First-principles data

r2SCAN+rVV10 run on Cl1 Rh1 Te1 [C2/m, #12] finished: electron mass (along b) = 0.45 m_e, electron mass (at 6° from the normal to the ab plane) = 0.46 m_e, electron mass (at 6° from a) = 0.82 m_e
r2SCAN+U run on Mo2 O16 P4 Sr1 [P2_1/c, #14] finished: elastic constant (C44) = 29.7 GPa, elastic constant (C55) = 44.9 GPa, elastic constant (C66) = 48.5 GPa, elastic constant (C15) = -14.1 GPa, elastic constant (C25) = 0.6 GPa, elastic constant (C35) = -24.3 GPa
DFT (r2SCAN) run on intermetallic Mg5Rh6Ga [Immm, #71] finished: formation energy = -0.56 eV/atom
DFT (r2SCAN) run on Al2 Co2 Hf1 Ir2 Mn1 [P-4m2, #115] finished: site moments (Hf) = -0.15 μB, site moments (Mn) = 3.35 μB, site moments (Co) = 1.22 μB, site moments (Ir) = 0.05 μB
DFT (r2SCAN) run on intermetallic CaScAu2 [P4/mmm, #123] finished: unscreened plasma energy of free electrons = 6.10 eV, least unscreened plasma energy over polarisations = 5.78 eV, lowest plasmon = 2.03 eV, width of clear window above plasmon = 0.00 eV, plasmonic quality −ε1/ε2 at 633 nm = 0.60, sunlight absorbed by an opaque piece = 37 %
DFT (r2SCAN) run on SrCuZn [P-6m2] finished: resistivity times mean free path along worst axis = 16.8 ×10⁻¹⁶ Ω m²
DFT (r2SCAN) run on As1 Sc2 Te1 [P6_3/mmc, #194] finished: interband ε2 (3 eV) = 9.7, interband ε2 (5 eV) = 8.1
hybrid DFT (HSE06) run on potassium niobium phosphide K6NbP4 [P6_3mc, #186] finished: theoretical band gap = 0.00 eV